Calculated properties

Within r2SCAN+U, Na3 O12 V5 (P-1) (element: Na) is found to have an average voltage for complete sodium deintercalation of 3.78 V.